Computed values

ZrVSi2O7 (C2) was studied in r²SCAN+U shifted to the HSE06 gap, where its optical absorption edge at 1 μm⁻¹ (direct transitions only) equals 3.22 eV, its calculated blueshift of the absorption onset from the bandgap equals 0.15 eV, its optical absorption edge at 10 μm⁻¹ (direct transitions only) equals 3.36 eV, its direct-transition absorption coefficient α(589 nm) equals 0.00 per μm and its ideal solar cell efficiency η (thickness L = 0.5 μm, direct absorption) equals 2.6 %. Within r²SCAN+rVV10, rhombohedral Na₃PaSe₈Y₃ (No. 166) is found to have a 4d-projected electron count per Y site in the occupied bands of 1.7, a 6d-projected electron count per Pa site in the occupied bands of 2.4, a 5f-projected electron count per Pa site in the occupied bands of 1.8, a Pa 5f-band center vs. VBM (occupied states) of -1.05 eV, a 4p-projected electron count per Se site in the occupied bands of 4.8 and a Se 4p-band center vs. VBM (occupied states) of -3.19 eV. Within DFT (r2SCAN), the 193Ir Mössbauer resonance in orthorhombic IrVZr (No. 38) is found to have an average Mössbauer isomer shift (IS) referenced to iridium metal of 1.68 mm/s. Within DFT (r2SCAN), hexagonal AsFeMn (No. 189) is found to have an average atomic basin volume of manganese from Bader analysis of 11.7 Å3, an average atomic basin volume of iron from Bader analysis of 11.9 Å3 and an average atomic basin volume of arsenic from Bader analysis of 18.9 Å3.